We ran HSE06 on Mn2GaAl(AsO4)4 (space group P-1) and found that its magnetic moment is 0.00 μB per atom. When AuBO2 (space group P1) is calculated with r²SCAN, the magnetic moment is 0.00 μB per atom. We ran r2SCAN+rVV10 on BiCu2InTe4 (space group C2/m) and found that its magnetic moment is 0.00 μB per atom. When NiTeO4 (space group Pnc2) is calculated with PBE0, the magnetic moment is 0.00 μB per atom. When AuRhGe2S6 (space group Pbcn) is calculated with r2SCAN+rVV10, the magnetic moment is 0.00 μB per atom. When NaSi2N3 (space group Cmc21) is calculated with r²SCAN, the magnetic moment is 0.00 μB per atom. We ran r²SCAN on BaMnSbSe4 (space group P-1) and found that its magnetic moment is 0.00 μB per atom. When VNi3P3 (space group P21/m) is calculated with r2SCAN+rVV10 (remark: the magnetic order is undecided), the magnetic moment is 0.00 μB per atom. When La2NbO4 (space group Cm) is calculated with r²SCAN (remark: the magnetic order is undecided), the magnetic moment is 0.02 μB per atom. We ran r2SCAN+rVV10 on BiAl3Te6 (space group P63/mcm) and found that its magnetic moment is 0.00 μB per atom. We ran r²SCAN on CaPtGa2O5 (space group C2/m) and found that its magnetic moment is 0.00 μB per atom. When InSn3Sb (space group Cm) is calculated with r2SCAN+rVV10, the magnetic moment is 0.00 μB per atom. We ran HSEsol on (NO2)2Zr4(NO3)(PO4)2(OH)F10 (space group P1) and found that its magnetic moment is 0.00 μB per atom. When ZrIr4Zn (space group P4/mmm) is calculated with r²SCAN, the magnetic moment is 0.00 μB per atom. When KSb5O12 (space group R3m) is calculated with r²SCAN, the magnetic moment is 0.00 μB per atom. We ran r2SCAN+U on RuV2O5 (space group R-3m) and found that its magnetic moment is 0.00 μB per atom. When Ba4CuO4 (space group P4/nmm) is calculated with r²SCAN, the magnetic moment is 0.00 μB per atom. When Ba2AuBi (space group Fm-3m) is calculated with r2SCAN+rVV10, the magnetic moment is 0.00 μB per atom. When Rh2SiSe5 (space group Pbam) is calculated with r2SCAN+rVV10, the magnetic moment is 0.00 μB per atom. We ran r²SCAN on A15 V3Ni and found that its magnetic moment is 0.00 μB per atom. When NaBiTc2O6 (space group R32) is calculated with SCAN, the magnetic moment is 0.00 μB per atom. We ran r²SCAN on FePd2Ge3 (space group Pnma) and found that its magnetic moment is 0.00 μB per atom. When CaFe2O4-type BaGd2O4 is calculated with r²SCAN, the magnetic moment is 0.00 μB per atom. When CsFeI3 (space group C2/c) is calculated with r2SCAN+U+rVV10, the magnetic moment is 0.00 μB per atom. When indium(II) selenide (space group P42/m) is calculated with r2SCAN+rVV10, the magnetic moment is 0.00 μB per atom. We ran r2SCAN+rVV10 on Zn2Nb2Se5 (space group P1) (remark: the magnetic order is undecided) and found that its magnetic moment is 0.05 μB per atom. We ran HSE06 on CsMnTe2 (space group I-4m2) and found that its magnetic moment is 1.00 μB per atom. We ran r2SCAN+U on h-LuFeO3 (space group P63cm) and found that its magnetic moment is 0.00 μB per atom. When LuFeO3 (orthoferrite, Pnma) is measured, the saturation moment per atom is 0.0108 μB (in a saturating field, weak ferromagnetic moment of canted antiferromagnet). When AuGaZrO4 (space group P2/c) is calculated with r²SCAN, the magnetic moment is 0.00 μB per atom. When Mn4SiTe2 (space group I4/mmm) is calculated with r2SCAN+rVV10, the magnetic moment is 0.00 μB per atom. We ran r2SCAN+rVV10 on MgAg4Bi2 (space group R-3m) and found that its magnetic moment is 0.00 μB per atom. When La3Y2Si5 (space group C2/c) is calculated with r²SCAN, the magnetic moment is 0.03 μB per atom.